{"formula": "underdense amorphous InGaZnO₄ of density 5.53 g/cm³", "case": "H atom (of a hydroxyl; nearest O at 0.974 and 2.29 Å; its O has Ga at 1.92 Å (which has 4 O), Zn at 1.96 Å (4 O), Zn at 2.39 Å (5 O)) at interstitial H (charge +1; as a hydroxyl; nearest metals Zn at 2.3 Å, Ga at 2.4 Å, Zn at 2.8 Å, Zn at 2.9 Å and Zn at 3.1 Å)", "xc": "HSE06 on r²SCAN geometries", "remark": "such values missed their lab check, which had only other elements; a learned potential made the glass", "quadrupolar coupling C_Q(²H) [MHz]": 0.275, "ηQ": 0.07}
{"formula": "In-Ga-Zn oxide (amorphous, 1:1:4 metal atomic ratio)", "case": "H atom (neighbours Ga at 1.69 Å (which has 3 O), Zn at 1.75 Å (3 O); nearest O at 2.77 and 2.88 Å) at an O vacancy holding two H (charge +2; as one H on metal and a hydroxyl; the missing O was bonded to 1 Ga and 2 Zn; nearest metals Ga at 1.8 Å, Zn at 1.9 Å, Zn at 2.9 Å, Ga at 3.3 Å and Zn at 3.4 Å)", "xc": "LAK on r²SCAN geometries", "remark": "such values missed their lab check, which had only other elements; a learned potential made the glass", "quadrupolar coupling C_Q(²H) [MHz]": 0.062, "ηQ": 0.37}
{"formula": "amorphous oxide of In and Zn in the atomic ratio 1:3", "case": "H atom (of a hydroxyl; nearest O at 0.993 and 1.64 Å; its O has Zn at 2.02 Å (which has 4 O), In at 2.23 Å (6 O), In at 2.50 Å (6 O)) at interstitial H (charge +1; as a hydroxyl; nearest metals Zn at 2.1 Å, Zn at 2.4 Å, In at 2.6 Å, In at 2.7 Å and Zn at 2.7 Å)", "xc": "LAK on r²SCAN geometries", "remark": "such values missed their lab check, which had only other elements; a learned potential made the glass; includes a lasting rearrangement of the glass", "quadrupolar coupling C_Q(²H) [MHz]": 0.198, "ηQ": 0.04}
{"formula": "In-Ga-Zn oxide (amorphous, 2:1:2 metal atomic ratio)", "case": "H atom (neighbours Ga at 1.71 Å (which has 4 O), In at 2.12 Å (5 O); nearest O at 2.56 and 2.61 Å) at an O vacancy holding one H (charge +1; as H on metal; the missing O was bonded to 3 In and 1 Ga; nearest metals Ga at 1.9 Å, In at 2.2 Å, In at 2.4 Å, In at 2.5 Å and Ga at 3.4 Å)", "xc": "HSE06 on r²SCAN geometries", "remark": "such values missed their lab check, which had only other elements; a learned potential made the glass", "quadrupolar coupling C_Q(²H) [MHz]": 0.044, "ηQ": 0.55}
{"formula": "amorphous In-Ga-Zn oxide (In:Ga:Zn = 2:1:1)", "case": "H atom (of a hydroxyl; nearest O at 0.979 and 1.97 Å; its O has Ga at 1.93 Å (which has 5 O), In at 2.08 Å (6 O)) at interstitial H (charge -1; as a hydroxyl; nearest metals Ga at 2.4 Å, In at 2.7 Å, In at 2.9 Å, Zn at 2.9 Å and In at 3.1 Å)", "xc": "HSE06 on r²SCAN geometries", "remark": "such values missed their lab check, which had only other elements; a learned potential made the glass; the structure isn't a minimum in HSE06; it may ionize in a larger cell; metals trap two of the electrons, and in HSE06 such forms are almost never as stable as charge +1; includes a lasting rearrangement of the glass", "quadrupolar coupling C_Q(²H) [MHz]": 0.252, "ηQ": 0.10}
{"formula": "amorphous In-Zn oxide (In:Zn = 1:1)", "case": "H atom (of a hydroxyl; nearest O at 0.978 and 1.81 Å; its O has In at 2.12 Å (which has 5 O), In at 2.18 Å (5 O)) at an O vacancy holding two H (charge +2; as one H on metal and a hydroxyl; the missing O was bonded to 3 In and 1 Zn; nearest metals Zn at 1.9 Å, In at 2.2 Å, In at 2.2 Å, In at 2.7 Å and Zn at 3.3 Å)", "xc": "HSE06 on r²SCAN geometries", "remark": "such values missed their lab check, which had only other elements; a learned potential made the glass; the structure isn't a minimum in HSE06", "quadrupolar coupling C_Q(²H) [MHz]": 0.250, "ηQ": 0.08}
{"formula": "amorphous In-Ga-Zn oxide (In:Ga:Zn = 10:1:1)", "case": "H atom (neighbours In at 1.96 Å (which has 4 O), In at 2.26 Å (5 O), In at 2.35 Å (5 O); nearest O at 2.69 and 2.74 Å) at an O vacancy holding one H (charge +1; as H on metal; the missing O was bonded to 4 In; nearest metals In at 2.2 Å, In at 2.2 Å, In at 2.3 Å, In at 2.3 Å and In at 3.4 Å)", "xc": "HSE06 on r²SCAN geometries", "remark": "such values missed their lab check, which had only other elements; a learned potential made the glass", "quadrupolar coupling C_Q(²H) [MHz]": 0.025, "ηQ": 0.55}
{"formula": "In-Ga-Zn oxide (amorphous, 1:1:2 metal atomic ratio)", "case": "H atom (neighbours Zn at 1.72 Å (which has 3 O), In at 1.77 Å (4 O); nearest O at 2.58 and 2.66 Å; H at 2.15 Å) at an O vacancy holding two H (charge 0; as two H on metals; the missing O was bonded to 2 In and 2 Zn; nearest metals Zn at 1.8 Å, In at 2.2 Å, In at 2.4 Å, Zn at 3.0 Å and Ga at 3.4 Å)", "xc": "DFT (r2SCAN)", "remark": "such values missed their lab check, which had only other elements; a learned potential made the glass", "quadrupolar coupling C_Q(²H) [MHz]": 0.084, "ηQ": 0.08}
{"formula": "amorphous oxide of In and Ga in the atomic ratio 1:2", "case": "H atom (neighbours In at 1.97 Å (which has 5 O), In at 2.00 Å (4 O); nearest O at 2.50 and 2.54 Å) at an O vacancy holding two H (charge 0; as two H on metals; the missing O was bonded to 1 In and 2 Ga; nearest metals Ga at 1.9 Å, In at 2.4 Å, In at 3.1 Å, Ga at 3.3 Å and Ga at 3.4 Å)", "xc": "LAK on r²SCAN geometries", "remark": "such values missed their lab check, which had only other elements; a learned potential made the glass; includes a lasting rearrangement of the glass; the sign means little, as η is near 1", "quadrupolar coupling C_Q(²H) [MHz]": -0.029, "ηQ": 0.93}
{"formula": "In-Ga-Zn oxide (amorphous, 1:3:2 metal atomic ratio)", "case": "H atom (of a hydroxyl; nearest O at 0.997 and 1.62 Å; its O has Ga at 1.84 Å (which has 4 O), In at 2.17 Å (6 O)) at interstitial H (charge +1; as a hydroxyl; nearest metals Zn at 2.4 Å, Ga at 2.4 Å, In at 2.7 Å, Zn at 3.1 Å and In at 3.1 Å)", "xc": "HSE06 on r²SCAN geometries", "remark": "such values missed their lab check, which had only other elements; a learned potential made the glass", "quadrupolar coupling C_Q(²H) [MHz]": 0.196, "ηQ": 0.05}
{"formula": "amorphous In2O3", "case": "H atom (neighbours In at 1.89 Å (which has 5 O), In at 2.04 Å (5 O); nearest O at 2.60 and 2.61 Å) at interstitial H (charge -1; as H on metal; nearest metals In at 1.9 Å, In at 2.0 Å, In at 2.9 Å, In at 3.1 Å and In at 3.1 Å)", "xc": "DFT (r2SCAN)", "remark": "such values missed their lab check, which had only other elements; a learned potential made the glass; usually not the lowest form at this charge", "quadrupolar coupling C_Q(²H) [MHz]": 0.035, "ηQ": 0.69}
{"formula": "In-Ga-Zn oxide (amorphous, 4:2:3 metal atomic ratio)", "case": "H atom (neighbours Zn at 1.69 Å (which has 4 O), In at 1.95 Å (5 O); nearest O at 2.53 and 2.54 Å) at interstitial H (charge -1; as H on metal; nearest metals Zn at 1.7 Å, In at 2.0 Å, Ga at 2.5 Å, Zn at 3.0 Å and In at 3.1 Å)", "xc": "LAK on r²SCAN geometries", "remark": "such values missed their lab check, which had only other elements; a learned potential made the glass; usually not the lowest form at this charge; includes a lasting rearrangement of the glass", "quadrupolar coupling C_Q(²H) [MHz]": 0.068, "ηQ": 0.11}
{"formula": "amorphous oxide of In and Ga in the atomic ratio 2:1", "case": "H atom (of a hydroxyl; nearest O at 0.979 and 2.02 Å; its O has Ga at 1.83 Å (which has 4 O), In at 2.16 Å (6 O)) at interstitial H (charge -1; as a hydroxyl; nearest metals Ga at 2.3 Å, In at 2.6 Å, Ga at 2.7 Å, In at 3.0 Å and Ga at 3.5 Å)", "xc": "HSE06 on r²SCAN geometries", "remark": "such values missed their lab check, which had only other elements; a learned potential made the glass; it may ionize in a larger cell; metals trap two of the electrons, and in HSE06 such forms are almost never as stable as charge +1; includes a lasting rearrangement of the glass", "quadrupolar coupling C_Q(²H) [MHz]": 0.254, "ηQ": 0.06}
{"formula": "amorphous oxide of In and Zn in the atomic ratio 2:1", "case": "H atom (neighbours Zn at 1.56 Å (which has 3 O), In at 1.99 Å (3 O), In at 2.36 Å (5 O); nearest O at 2.53 and 2.54 Å) at an O vacancy holding one H (charge -1; as H on metal; the missing O was bonded to 3 In and 1 Zn; nearest metals In at 1.8 Å, In at 2.0 Å, Zn at 2.1 Å, In at 3.2 Å and In at 3.4 Å)", "xc": "LAK on r²SCAN geometries", "remark": "such values missed their lab check, which had only other elements; a learned potential made the glass; it may ionize in a larger cell; metals trap two of the electrons, and in HSE06 such forms are almost never as stable as charge +1; includes a lasting rearrangement of the glass", "quadrupolar coupling C_Q(²H) [MHz]": 0.064, "ηQ": 0.60}
{"formula": "In-Ga-Zn oxide (amorphous, 4:1:1 metal atomic ratio)", "case": "H atom (neighbours In at 1.75 Å (which has 3 O); nearest O at 2.56 and 2.70 Å) at an O vacancy holding one H (charge -1; as H on metal; the missing O was bonded to 3 In and 1 Ga; nearest metals In at 2.2 Å, In at 2.2 Å, Ga at 2.6 Å, In at 2.9 Å and In at 3.0 Å)", "xc": "DFT (r2SCAN)", "remark": "such values missed their lab check, which had only other elements; a learned potential made the glass; metals trap two of the electrons, and in HSE06 such forms are almost never as stable as charge +1; includes a lasting rearrangement of the glass", "quadrupolar coupling C_Q(²H) [MHz]": 0.060, "ηQ": 0.16}
{"formula": "In-Ga-Zn oxide (amorphous, 5:1:6 metal atomic ratio)", "case": "H atom (neighbours Zn at 1.74 Å (which has 4 O), Zn at 1.74 Å (3 O), Zn at 1.77 Å (4 O); nearest O at 2.51 and 2.59 Å) at interstitial H (charge -1; as H on metal; nearest metals Zn at 1.7 Å, Zn at 1.7 Å, Zn at 1.8 Å, In at 2.9 Å and Zn at 3.3 Å)", "xc": "HSE06 on r²SCAN geometries", "remark": "such values missed their lab check, which had only other elements; a learned potential made the glass; usually not the lowest form at this charge; includes a lasting rearrangement of the glass", "quadrupolar coupling C_Q(²H) [MHz]": -0.028, "ηQ": 0.81}
{"formula": "amorphous In-Zn oxide (In:Zn = 1:5)", "case": "H atom (of a hydroxyl; nearest O at 1.008 and 1.61 Å; its O has Zn at 2.00 Å (which has 3 O), Zn at 2.03 Å (4 O), Zn at 2.08 Å (5 O)) at interstitial H (charge -1; as a hydroxyl; nearest metals Zn at 2.3 Å, Zn at 2.3 Å, Zn at 2.6 Å, Zn at 2.7 Å and Zn at 2.9 Å)", "xc": "DFT (r2SCAN)", "remark": "such values missed their lab check, which had only other elements; a learned potential made the glass; it may ionize in a larger cell; metals trap two of the electrons, and in HSE06 such forms are almost never as stable as charge +1", "quadrupolar coupling C_Q(²H) [MHz]": 0.179, "ηQ": 0.08}
{"formula": "amorphous Ga2O3", "case": "H atom (of a hydroxyl; nearest O at 0.972 and 2.12 Å; its O has Ga at 1.92 Å (which has 5 O), Ga at 1.99 Å (6 O)) at interstitial H (charge -1; as a hydroxyl; nearest metals Ga at 2.3 Å, Ga at 2.5 Å, Ga at 2.6 Å, Ga at 2.9 Å and Ga at 3.2 Å)", "xc": "LAK on r²SCAN geometries", "remark": "such values missed their lab check, which had only other elements; a learned potential made the glass; metals trap two of the electrons, and in HSE06 such forms are almost never as stable as charge +1; includes a lasting rearrangement of the glass", "quadrupolar coupling C_Q(²H) [MHz]": 0.275, "ηQ": 0.06}
{"formula": "amorphous oxide of In and Ga in the atomic ratio 1:1", "case": "H atom (of a hydroxyl; nearest O at 0.976 and 2.07 Å; its O has In at 2.24 Å (which has 6 O), In at 2.28 Å (5 O), In at 2.29 Å (6 O)) at interstitial H (charge -1; as a hydroxyl; nearest metals In at 2.6 Å, In at 2.7 Å, Ga at 2.8 Å, In at 2.8 Å and In at 3.0 Å)", "xc": "LAK on r²SCAN geometries", "remark": "such values missed their lab check, which had only other elements; a learned potential made the glass; the structure isn't a minimum in HSE06; metals trap two of the electrons, and in HSE06 such forms are almost never as stable as charge +1; includes a lasting rearrangement of the glass", "quadrupolar coupling C_Q(²H) [MHz]": 0.265, "ηQ": 0.03}
{"formula": "In-Ga-Zn oxide (amorphous, 2:1:3 metal atomic ratio)", "case": "H atom (neighbours Ga at 1.58 Å (which has 3 O), Zn at 2.05 Å (4 O); nearest O at 2.40 and 2.62 Å) at an O vacancy holding one H (charge +1; as H on metal; the missing O was bonded to 1 In, 2 Ga and 1 Zn; nearest metals Ga at 1.8 Å, Zn at 2.0 Å, Ga at 2.3 Å, In at 2.6 Å and In at 3.3 Å)", "xc": "DFT (r2SCAN)", "remark": "such values missed their lab check, which had only other elements; a learned potential made the glass", "quadrupolar coupling C_Q(²H) [MHz]": 0.066, "ηQ": 0.21}
{"formula": "amorphous oxide of In and Zn in the atomic ratio 1:2", "case": "H atom (neighbours Zn at 1.60 Å (which has 3 O), In at 2.25 Å (4 O); nearest O at 2.44 and 2.56 Å) at interstitial H (charge -1; as H on metal; nearest metals Zn at 1.6 Å, In at 2.3 Å, In at 2.5 Å, Zn at 2.8 Å and In at 3.1 Å)", "xc": "LAK on r²SCAN geometries", "remark": "such values missed their lab check, which had only other elements; a learned potential made the glass; the structure isn't a minimum in HSE06; usually not the lowest form at this charge; includes a lasting rearrangement of the glass", "quadrupolar coupling C_Q(²H) [MHz]": 0.049, "ηQ": 0.39}
{"formula": "In-Ga-Zn oxide (amorphous, 1:2:1 metal atomic ratio)", "case": "H atom (of a hydroxyl; nearest O at 1.006 and 1.55 Å; its O has Ga at 1.86 Å (which has 5 O), In at 2.14 Å (6 O), In at 2.61 Å (4 O)) at interstitial H (charge -1; as a hydroxyl; nearest metals Ga at 2.3 Å, In at 2.4 Å, Ga at 2.6 Å, Zn at 2.6 Å and In at 2.6 Å)", "xc": "DFT (r2SCAN)", "remark": "such values missed their lab check, which had only other elements; a learned potential made the glass; metals trap two of the electrons, and in HSE06 such forms are almost never as stable as charge +1; includes a lasting rearrangement of the glass", "quadrupolar coupling C_Q(²H) [MHz]": 0.172, "ηQ": 0.07}
{"formula": "In-Ga-Zn oxide (amorphous, 3:1:2 metal atomic ratio)", "case": "H atom (neighbours In at 1.76 Å (which has 3 O), In at 2.29 Å (5 O); nearest O at 2.50 and 3.04 Å) at an O vacancy holding two H (charge +2; as one H on metal and a hydroxyl; the missing O was bonded to 2 In and 1 Ga; nearest metals In at 2.1 Å, In at 2.4 Å, Ga at 2.4 Å, Ga at 3.2 Å and Zn at 3.5 Å)", "xc": "HSE06 on r²SCAN geometries", "remark": "such values missed their lab check, which had only other elements; a learned potential made the glass", "quadrupolar coupling C_Q(²H) [MHz]": 0.062, "ηQ": 0.11}
{"formula": "amorphous oxide of In and Ga in the atomic ratio 1:5", "case": "H atom (of a hydroxyl; nearest O at 0.976 and 1.84 Å; its O has Ga at 1.98 Å (which has 5 O), In at 2.29 Å (5 O), In at 2.57 Å (4 O)) at interstitial H (charge -1; as a hydroxyl; nearest metals Ga at 2.6 Å, Ga at 2.6 Å, In at 2.8 Å, Ga at 3.1 Å and Ga at 3.1 Å)", "xc": "HSE06 on r²SCAN geometries", "remark": "such values missed their lab check, which had only other elements; a learned potential made the glass; metals trap two of the electrons, and in HSE06 such forms are almost never as stable as charge +1", "quadrupolar coupling C_Q(²H) [MHz]": 0.258, "ηQ": 0.04}